Simulation summary

Q: What does r2SCAN give for a Ga atom (bonded to 4 O; 2.29 Å from the defect) at an O vacancy (charge +2; the missing O was bonded to 2 In and 1 Ga; nearest metals In at 2.2 Å, Ga at 2.3 Å, In at 2.4 Å, In at 3.3 Å and Ga at 3.6 Å) in amorphous InGaZnO4 of low density (5.53 g/cm³) (remark: such values missed their lab check; a learned potential made the glass)?
A: The gallium-71 quadrupolar coupling C_Q is 23.9 MHz and the quadrupole asymmetry parameter η is 0.83.